We ran SevenNet-0 (machine-learned potential) on KPdS6Br in P312 (remark: without LO-TO splitting) and found that its highest optical phonon frequency at Γ is 431 cm-1. We ran SevenNet-0 (machine-learned potential) on Co₆Zn₃Si₂Ge in No. 65 (-1% biaxial strain parallel to (001)) and found that its E_strained − E_unstrained is 0.898 meV per atom and its half-trace of the in-plane stress tensor (compression negative) is -1.223 GPa.